Calculated properties

- C3 Ge1 Si4 (space group P4̄3m), -0.5% biaxial strain in the (001) plane: BEEF-vdW atomic volume 12.8 A^3/atom
- WMoPd4 (space group P4/mmm): SOGGA atomic volume 14.5 A^3/atom